Computed values

monoclinic AsSe2 in C2/m by r²SCAN+rVV10 → exfoliation energy 19.7 meV/Å², exfoliation energy 99 meV/atom, exfoliation energy without relaxing the layer 24.7 meV/Å², layer ionisation energy 5.17 eV
monoclinic BeCN2 in Cm by r²SCAN+rVV10 → exfoliation energy 22.0 meV/Å², exfoliation energy 62 meV/atom, layer ionisation energy 4.85 eV, layer electron affinity 2.05 eV